Ge2AsTe6 (C2/c, No. 15) | r²SCAN+rVV10 | rigidity modulus 13.9 GPa | E-modulus 37.0 GPa | Poisson's ratio ν 0.33 | ρ_calc 6.40 g cm⁻³ | incompressibility K 34.8 GPa | universal anisotropic index 1.6
ScZr2Ni (Cmcm, No. 63) | r2SCAN | calculated energy band gap 0.00 eV
NdNiSi2 (Cmcm, No. 63) | r2SCAN | zz component of the Ni electric-field-gradient tensor in its principal axis system -0.84 ×10²¹ V/m² | η_Q(Ni) 0.74 | modulus of the nickel nuclear quadrupole coupling e²Qq/h 3.28 MHz | maximum nickel nuclear quadrupole resonance (NQR) frequency 1.78 MHz
YNi2Si3 (I4/mmm) | r2SCAN | calculated energy band gap 0.00 eV
Bi2Se2S (R-3m) | r²SCAN+rVV10 | electron effective mass 0.18 m_e
Sc2ZrNi3Al3 (Amm2) | r2SCAN | average QTAIM atomic volume of Sc 11.0 Å³ | average QTAIM atomic volume of Zr 14.5 Å³ | average QTAIM atomic volume of Ni 23.1 Å³ | average QTAIM atomic volume of Al 12.0 Å³
RbCdMoF6 (Imma) | r²SCAN+U | density-of-states mass of conduction electrons 0.62 m_e | effective density of states in the conduction band at 300 K 1.2e+19 cm⁻³ | energy separation to the next conduction band of the same spin 1.31 eV | hole density-of-states effective mass 21 m_e | effective valence band density of states (300 K) 2.4e+21 cm⁻³ | VB1–VB2 splitting in the spin channel of the VBM 0.15 eV
terbium(III) telluride (Tb2Te3) (Fddd, No. 70) | r²SCAN+rVV10 shifted to the HSE06 gap | refractive index at 589 nm for light polarized along a 3.99 | refractive index n along [010] at λ = 589 nm 3.85 | real part of the refractive index for E ∥ c at 589 nm 3.88
CsNpGe2Br8 (R-3, No. 148) | r²SCAN+rVV10 | calculated minimum direct band gap 1.73 eV | calculated fundamental gap including spin–orbit effects 1.56 eV
BiB2O4F (P3_2, No. 145) | r2SCAN | rigidity modulus 61.5 GPa | E-modulus 152 GPa | Poisson's ratio ν 0.24 | ρ_calc 6.17 g cm⁻³ | incompressibility K 94.8 GPa | universal anisotropic index 0.19
Pd15P2 (R-3, No. 148) | r2SCAN (remark: metallic, and in good metals electrons carry most of the heat) | electronic thermal conductivity κ_e at 300 K estimated using the Wiedemann-Franz law 38 W/(m K) | ratio of bulk modulus to shear modulus 5.64 | longitudinal sound velocity v_L 4.30 km/s | transverse wave speed c_T 1.63 km/s | Debye velocity 1.85 km/s | θ_Debye 223 K | glass limit of κ_lat 0.69 W/(m K)
KGd(SO4)2·H2O (P21/c), 155Gd Mössbauer spectrum | r2SCAN | Gd isomer shift relative to the SmPd3 source 0.61 mm/s | e²qQ for Gd 2.41 mm/s | zz component of the Gd electric-field-gradient tensor in its principal axis system 5.48 ×10²¹ V/m² | η_Q(Gd) 0.77
TaNiB3 (Cmcm, No. 63) | r2SCAN | bare Drude plasma energy 3.87 eV | minimum unscreened plasma energy over polarizations 3.61 eV | energy of the lowest-lying plasmon 23.88 eV | total solar absorptance of an opaque surface 43 % | luminous transmittance of a 10 nm thick film 20 % | width of the hyperbolic region 0.00 eV
Ag3Zn5 (Cmmm, No. 65) | r2SCAN | ΔE_f -0.02 eV/atom
SrLaAgSe3 (Pnma, No. 62) | r²SCAN+SOC | r2SCAN-calculated gap including spin-orbit effects 1.88 eV
Ba3AlO (Pm-3m) | r²SCAN+rVV10 | cell volume per atom 32.2 A^3/atom